Calculated properties

| Crystal | Space group | System | Theory | Volume [Å³/atom] |
|---|---|---|---|---|
| Ga$_{2}$ScAlAs$_{4}$ | Pm | 1/1 SL | PET-OMAD-S+D3(BJ) (machine-learned potential) | 23 |
| Sn$_{2}$Pb$_{2}$S$_{2}$SeTe | Pm | 2/2 SL | GGA-PBEsol | 28 |